Computed values

CsMgSiTe3 (C2/m) was studied in r2SCAN+rVV10, where its density equals 4.38 g/cm³, its energy above competing phases equals 5 meV/atom and its cohesive energy equals 3.28 eV/atom.
Within r²SCAN, the hafnium aluminum carbide HfAl4C4 (P-6m2) is found to have a formation energy of -0.32 eV per atom.